Computed values

Ni at the coincidence interface of Ir(111) with cubic (3C) SiC(111) terminated by Si, 1 solute per 0.77 nm², 4:3 surface unit cell match, twist angle 30°, SiC strain 1.9% and 1.9% by RPBE (remark: the same calculation in r2SCAN missed its lab check; an idealized interface, with no sites tried inside the SiC; the conductor would break within itself first; includes a transfer of charge that parted faces wouldn't have) → Rice-Wang change in the work of separation per solute atom (negative if embrittling) (solute on the SiC fracture surface) 0.22 eV